First-principles data

Task: estimate the PBEsol result for ZnPd7 in Fm-3m (remark: without LO-TO splitting).
Answer: ω_max(Γ) 248 1/cm

Q: What does PBEsol give for Zr2HfC3 in P3m1 (+1.6% (0001) biaxial strain, out-of-plane dimension fixed) (remark: without LO-TO splitting)?
A: The ω_max(Γ) is 640 1/cm.

Q: What does HSE06+D3(BJ) give for Ga5InTe3Se3 in Cm (remark: without LO-TO splitting)?
A: The ω_max(Γ) is 301 1/cm.

Q: What does HSE06 give for TiBaLi2O4 in I-42m (remark: without LO-TO splitting)?
A: The ω_max(Γ) is 744 1/cm.

Task: estimate the WC result for Rb2NaN in C2 (remark: without LO-TO splitting).
Answer: ω_max(Γ) 388 1/cm

Q: What does PBEsol+D3(BJ) give for AlAuS2 in P63/mmc (remark: without LO-TO splitting)?
A: The ω_max(Γ) is 522 1/cm.

Q: What does LDA give for NiAs-type ScTe (-1% axial strain in the [1-100] direction) (remark: without LO-TO splitting)?
A: The ω_max(Γ) is 240 1/cm.

Task: estimate the PET-OMAD-S+D3(BJ) (machine-learned potential) result for MoCl6 in P-31m (under 0.5 GPa) (remark: without LO-TO splitting).
Answer: ω_max(Γ) 393 1/cm